DFT results

formula, space group, system, method, result
orthorhombic Ir2Pt6BeSi3, No. 65, (021) surface plane, DFT (r2SCAN), E_vac − E_F 5.11 eV
HfTiN2, P63/mmc, -, DFT (r2SCAN), bulk modulus B_0 284 GPa
Na4SnP6O18, P1, -, r2SCAN+rVV10, formation enthalpy -2.32 eV per atom
orthorhombic CaDy2Ta2WN6, No. 20, (310) surface plane, DFT (r2SCAN), surface energy σ 2.07 J/m²